Task: estimate the r²SCAN+rVV10 result for the Nb21S8(110) (I4/m)/SrMg(100) (Pm-3m) interface (remark: the work of separation and contact potential missed their lab checks).
Answer: contact potential 0.38 eV

Task: estimate the r²SCAN+rVV10 result for Fd-3m Bi2Ir2O7(110) on Pm-3m Ti3AlN(110) (remark: the work of separation and contact potential missed their lab checks).
Answer: contact potential 0.79 eV